Q: What does r2SCAN give for an O atom (bonded to 2 In and 1 Zn at 1.89 to 2.07 Å) in low-density amorphous structure of InGaZnO4 at 4.75 grams per cubic centimetre (defect-free, quenched sample 7) (remark: such values missed their lab check; a learned potential made the glass)?
A: The quadrupole coupling C_Q of ¹⁷O is 5.28 MHz and the field-gradient asymmetry η is 0.84.

Task: estimate the transition-state theory on rev-vdW-DF2//r2SCAN+rVV10 result for the reaction O-H* + MoO2Cl2 → O-MoO2Cl* + HCl at a full inhibitor layer of 1,2-ethanedithiol (bound by ethanedithiol + OH* → C2H5S2* + H2O; 2.7 per nm²), less one molecule per cell, on amorphous Al2O3 film surface with an areal OH density of 7.2/nm² (1.11 nm² cell, gas at 10 Pa) (remark: not checked against measurements; one patch of a glass that a learned potential made; the slab has a lower form; with estimated vibrations).
Answer: log10 of the net rate per site in s⁻¹, ignoring competing reactions (250 °C) 1.4, log10 of the net rate per site in s⁻¹, ignoring competing reactions (400 °C) 0.7 and log10 of the net rate per site in s⁻¹, ignoring competing reactions (550 °C) 0.3